Computed values

Within LAK ΔSCF on r2SCAN geometries, an In atom (with a share of the trapped electrons; neighbours O at 2.08, 2.30, 2.40 and 2.42 Å; nearest metal Zn at 2.78 Å; 4.0 Å from the defect) at interstitial H (charge -1; as a hydroxyl; nearest metals Ga at 2.4 Å, Zn at 2.5 Å, Ga at 2.6 Å, Zn at 2.6 Å and Zn at 3.0 Å) in reduced-density amorphous InGaZnO4 (ρ = 5.24 g cm⁻³) (remark: not checked against measurements; a learned potential made the glass; metals trap two of the electrons, and in HSE06 such forms are almost never as stable as charge +1; includes a lasting rearrangement of the glass; without the cell's charged background, about 0.2 eV higher per unit of positive charge) is found to have a XPS chemical shift ΔE_b of the In 3d level relative to its mean in the defect-free film of -0.06 eV.
gaseous MoCl2(OMe) (name: dichloro(methoxo)molybdenum) was studied in binary-encounter-Bethe (BEB) theory on Hartree-Fock orbitals with an ωB97M-V threshold (remark: not checked against measurements; Hartree-Fock's electronic state may differ from DFT's), where its total ionisation cross section σ_ion for 10 eV electrons equals 0.0927 Å², its total ionisation cross section σ_ion for 12 eV electrons equals 0.301 Å², its total ionisation cross section σ_ion for 15 eV electrons equals 1.65 Å², its total ionisation cross section σ_ion for 20 eV electrons equals 4.89 Å², its total ionisation cross section σ_ion for 30 eV electrons equals 9.46 Å² and its total ionisation cross section σ_ion for 50 eV electrons equals 13.3 Å².
C_i near the SiO2/4H-SiC interface, polar (0001) and (000-1) faces (0.7 Å into the 4H-SiC from interface 2, the C face, (000-1), of 4H-SiC against SiO2, bonded to 1 C + 3 Si at charge +2, bonded to 1 C + 1 H + 2 Si at charge -2) was studied in DFT-HSE06 (remark: one site in one model; one charge is only metastable; the defect moves or rebonds away from this site; its depth differs with its charge; this method missed its lab check), where its thermodynamic transition level ε(-1/-2) relative to the 4H-SiC valence band maximum equals 3.66 eV, its -1/-2 ionization level below the CBM of 4H-SiC equals -0.52 eV, its E_t − E_v (-1/-2), a-SiO2 equals 6.01 eV and its E_C − E_t (-1/-2, a-SiO2) equals 1.46 eV.
Within ωB97M-V/SMD//B3LYP-D4 with no outer waters, [Hf(C2H4NO2)2(OH)2(H2O)] (solvent: water) (pentagonal bipyramidal, singlet, ligand bound by 2 amine N and 2 carboxyl O; ligand, in any protonation state: glycinate) is found to have a Hf–OH2 Wiberg bond index of 0.33.
Within r2SCAN+rVV10, As-site Mg (MgAs) in monoclinic As2Se3 (4e Wyckoff site, 3 Se neighbours, mean distance 2.42 Å) is found to have a Bader charge of the Mg atom in charge state +3 of 1.65 e, a Bader charge of the Mg atom in charge state +1 of 1.66 e and a Bader charge of the Mg atom in charge state -1 of 1.64 e.
Within harmonic transition-state theory on rev-vdW-DF2, the splitting of adsorbed SiH2 into adsorbed SiH and one hydrogen adatom on the silicon-terminated (10-11) plane of hexagonal MoSi2 (remark: this method missed its lab check on barriers; no saddle was found on the path) is found to have a log10(k_f/s⁻¹) at 200 °C of 12.9, a log10(k_f/s⁻¹) at 300 °C of 13.0, a log10(k_f/s⁻¹) at 400 °C of 13.1 and a common logarithm of the rate constant of the back reaction in s⁻¹ per site, at 300 °C and unit coverages of 8.6.
thermal ALD of Al3Ti on Al-terminated Al3Ti(110) using TiI4 followed by AlH3(N(CH3)3) (doses: 10 Pa for 2 s then 100 Pa for 10 s, with 5 s purges) was studied in a mean-field microkinetic model on r2SCAN+rVV10//rev-vdW-DF2 (worse than guessing on published processes) (remark: this model missed its lab check; some by-products' volatility is assumed; saturation is unsure, as dense layers rebuild the surface; the cycles deposit an excess of the co-reactant's metal, off the film's composition; the co-reactant alone keeps depositing its own metal), where its net Al GPC at 100 °C equals 110000 atoms/nm² and its net Ti GPC at 100 °C equals 0.15 atoms/nm².
Within transition-state theory on optB88-vdW//r2SCAN+rVV10, the reaction O-H* + Ru(chd)(CO)3 → O-Ru(CO)3(chd·H)* (Ru(chd)(CO)3 = tricarbonyl(1,3-cyclohexadiene)ruthenium) at a full inhibitor layer of bis(dimethylamino)dimethylsilane (bound by SiMe2(NMe2)2 + H* → SiC4H12N* + C2H7N; 2.1 per nm²) on amorphous SiO2 surface with an OH density of 4.1 nm⁻² (1.45 nm² surface unit cell, gas-phase pressure of 10 Pa) (remark: not checked against measurements; from a constrained structure, not a true saddle; one patch of a glass that a learned potential made; the final products' energy is unknown; the slab has a lower form; with estimated vibrations) is found to have a log10 of the net rate per site in s⁻¹ at 150 °C, for this reaction in the absence of competing ones of -43.6, a log10 of the net rate per site in s⁻¹ at 250 °C, for this reaction in the absence of competing ones of -35.6 and a log10 of the net rate per site in s⁻¹ at 350 °C, for this reaction in the absence of competing ones of -30.2.